Simulation summary

According to r2SCAN+rVV10, a shorted capacitor of wurtzite Al0.67Sc0.33N (0001) between Mo(110) electrodes (8 cation planes thick, ordered alloy with zigzag chains of the rarer cation, bcc Mo strained to fit the film, single domain, with 1/3 F added for each outermost cation at its top interface, polarized away from the top interface, at the interface that the polarization points toward) (remark: not checked against measurements; an interface reacted) has an interplanar distance from the film's interfacial cation layer to the nearest electrode plane of 2.58 Å, a vertical buckling in the electrode's terminating layer at the interface of 0.42 Å, a total Bader charge in the interface-side half of the electrode slab of -3.22 e/nm², a ⟨q$_{Bader}$⟩ of the film's outermost N atoms of -2.21 e and a maximum vertical offset Δz of the film's N from its outermost cations (positive toward the electrode) of -0.33 Å. At the r2SCAN+rVV10 level, the reaction HfI* + 3 F* → Hf vacancy + HfF3I(g) at a top Hf atom (originally bonded to 6 F) on non-crystalline HfOF$_{2}$ (1.39 nm² supercell) (remark: not checked against measurements; one site of one small amorphous model) shows a ΔE$_{des}$ of the etch product of 2.83 eV. According to r2SCAN+rVV10, anatase TiO2 with 1 Be for Ti and 2 Sb for Ti in 16 formula units (lowest arrangement found, stress-free, space group P1) (remark: not checked against measurements) has a mean Sb–X distance (X = bonded atom) of 1.965 Å, a minimum Sb bond distance d$_{min}$ of 1.906 Å, an effective CN of Sb atoms of 6, a maximum Sb displacement from the ideal position of 0.09 Å, a mean Ti–X distance (X = bonded atom) of 1.943 Å and a minimum Ti bond distance d$_{min}$ of 1.778 Å. At the HSE06 on r2SCAN+rVV10 geometries level, polar orthorhombic (Pca21) ZrO2 with Sc on 12.5% of the cation sites and compensating vacancies on 3.12% of the O sites ((111) film at 0% biaxial strain, one quasi-random Zr28Sc4O62 cell, uniform polarization reversal through the tetragonal structure) (remark: the polar phase is strongly distorted) shows a calculated band gap E$_{g}$ (at the transition state) of 5.36 eV. According to r2SCAN+rVV10, a surface W atom (bonded to 10 W, and to Cl and Ta of the adsorbate; 0.1 Å above the adsorbate-free surface's top heavy atom; one of 2 alike) beside intact adsorbed TaCl5 on uncovered (110) face of tungsten (coverage = 0.88/nm2) (remark: partly dissociated, with a bond stretched by over 18%; at best metastable, as a reacted form is lower) has a minimum W–W bond length of 2.73 Å, a longest W-W bond distance of 3.19 Å, a tungsten–chlorine bond distance to the adsorbate of 2.57 Å and a tungsten–tantalum bond distance to the adsorbate of 3.20 Å. At the rev-vdW-DF2 level, CH$_{2}$CH$_{2}$I(ads) on Ir(111) with an initial EtCp coverage of 1.9 per nm² (supercell area of 1.61 nm²) shows a minimum bond length from adsorbed-species carbon to surface iridium of 2.13 Å, a minimum bond length from adsorbed-species iodine to surface iridium of 2.67 Å, a longest C-H bond length in the adsorbate of 1.11 Å, a C-C bond length of the adsorbed species of 1.50 Å and a d(C–I) in the adsorbate of 2.23 Å. According to HSE06-D3(BJ)//r2SCAN+rVV10 with a ωB97M-V cluster correction, the reaction O-InMe2* + MeNH2 → O-InMe(NHMe)* + CH4 (co-reactant's ligand exchange; following O-H* + InMe3 → O-InMe2* + CH4; the grafted In is bonded to one O and one OH of the surface) on α-cristobalite SiO$_{2}$(101) surface with 4.9 single silanol groups/nm² (cell area 1.63 nm²) (remark: not checked against measurements; includes a rearrangement of the surface) has an E(pre-reaction complex) − E(surface) − E(gas-phase reactant) of -1.04 eV. At the r2SCAN on r2SCAN+rVV10 geometries level, a surface C atom (bonded to 3 C, and to Si of the adsorbate; 0.1 Å above the adsorbate-free surface's top heavy atom) beside reacted SiH4 (split into SiH3 (on C) and H (on C)) on bare diamond(100), with symmetric dimers (2×1) (coverage 0.99 per nm²) (remark: other products may be lower) shows a ground-state q$_{Bader}$(C) of -0.61 e and a final-state partial charge on C from Bader analysis, including the charge of the core hole of -1.18 e. At the r2SCAN+rVV10//rev-vdW-DF2 level, bond scission in adsorbed COOH yielding CO$_{2}$* + H* on the Si/Ti-terminated (131) plane of the C54 polymorph of TiSi$_{2}$ (Miller indices for a < b < c) (remark: not checked against measurements) shows a ΔE of reaction with adsorbates at infinite separation of -0.54 eV. According to PBE0-D3(BJ)//ωB97X-D3(BJ), gaseous CoF(iPr-amd) (name: (N,N'-diisopropylacetamidinato)fluorocobalt) (remark: not checked against measurements; not a one-electron transition, so may not be a spectrum's first strong band) has an ionization energy without geometry relaxation of 7.57 eV. At the ωB97M-V/SMD//B3LYP-D4 level, the aqueous-phase oxidation of GaCl$_{2}$(H$_{2}$O)-NH$_{2}$ (a model cluster for GaN) with Br$_{2}$ at the Ga-N bond (stepwise oxidative pathway, 1 M etchant, 3 added explicit waters) (remark: this method missed its lab check; includes the metal's uptake of water; the metal may hold too few waters) shows a complexation free energy at 25 °C (reactant complex minus separated reactants) of 28.7 kJ mol⁻¹, a relative free energy of intermediate 1 from the separated reactants, bond intact and no new group except water on the metal, 25 °C of 47.5 kJ mol⁻¹, a relative Gibbs free energy of intermediate 2 vs. separated reactants, target bond still intact, no new ligand other than water on the metal after oxidant cleavage, at 25 °C of 24.3 kJ mol⁻¹, a G$_{rel}$ of the 3rd TS (Ga-Br bond-forming step, T = 25 °C, zero at separated reactants) of 45.4 kJ mol⁻¹, a Gibbs energy of the third intermediate relative to the separated reactants (with the bond whole and a new group other than water on the metal after the oxidant has split, 25 °C) of 26.4 kJ/mol and a Gibbs free energy of the product complex relative to the separated reactants at 25 °C of 22.7 kJ mol⁻¹. At the RPA@PBEsol//r2SCAN+rVV10 level, the reaction 1/2 H2(g) → H(surface) on 4H-SiC(000$\bar{1}$) surface with every top C atom bearing one H, once 4.1 H/nm² have been adsorbed (0.98 nm² supercell) (remark: r2SCAN+rVV10 missed its lab check on metals; a rebuilt layer, which a real surface needn't reach; on the hexagonally stacked one of this polytype's two terraces) shows an integral reaction energy at this coverage, averaged from zero coverage of 0.41 eV. At the binary-encounter-Bethe (BEB) theory on G0W0 levels//ωB97X-D3(BJ) level, gaseous Bi(OMe) (name: methoxobismuth) (remark: not checked against measurements) shows a total electron-impact ionization cross section Q$_{ion}$(50 eV) of 9.81 Å², a total electron-impact ionization cross section Q$_{ion}$(70 eV) of 10.0 Å², a total electron-impact ionization cross section Q$_{ion}$(100 eV) of 9.50 Å², a total electron-impact ionization cross section Q$_{ion}$(200 eV) of 7.31 Å², a total electron-impact ionization cross section Q$_{ion}$(500 eV) of 4.20 Å² and a total electron-impact ionization cross section Q$_{ion}$(1000 eV) of 2.53 Å². According to HSE06 + one-dimensional multiphonon theory, a N–Sn defect pair ($\mathrm{N_{i}}$–$\mathrm{Sn_{Si}}$) in diamond cubic Si (Fd$\bar{3}$m) (net spin moment: 0 μB for charge +1, 1 μB for charge 0) (remark: other routes probably dominate; such values missed their lab check badly, and real capture can be far faster) has a direct multiphonon hole capture cross-section at room temperature, charge state 0 of 1.8e-22 cm², a direct multiphonon hole capture cross-section at 450 K, charge state 0 of 7.1e-21 cm², a hole capture coefficient C$_{p}$ at room temperature by direct multiphonon capture, initial charge state 0 of 2.8e-15 cm³/s and an activation energy of the hole capture cross section near 300 K for charge state 0 of 0.24 eV. At the r2SCAN level, Re on Ta's site in amorphous Ta39Al14N47 (mean over sites) (remark: not checked against measurements; a learned potential made the glass; some hops don't start from their lowest state; sites were chosen for an easy hop of the host's atom) shows a binding energy with an adjacent tantalum vacancy, positive when binding is favorable of -0.38 eV, a hopping barrier to a neighbouring vacant Ta site of 1.19 eV and a vacancy-assisted diffusion activation energy measured from the Ta self-diffusion value (difference of migration barriers, less the binding to the vacancy) of 0.09 eV. At the r2SCAN on HSE06 geometries level, Si on Ga's site next to interstitial H in zinc-blende GaAs (F-43m) (charge +1, spin 1/2, about C3v symmetry, nucleus: As with 4 Ga at 2.44 to 2.45 Å, 8.5 Å from the atom with the most spin, mean of 3 alike) (remark: this charge is never the stable one; the isotropic part lacks core polarization; in a test radical the isotropic part was over 25% off the all-electron value) shows a ⁷⁵As isotropic hyperfine coupling constant a$_{iso}$ of 17.3 MHz and a ⁷⁵As anisotropic hyperfine constant b (A∥ = a + 2b) of 2.59 MHz.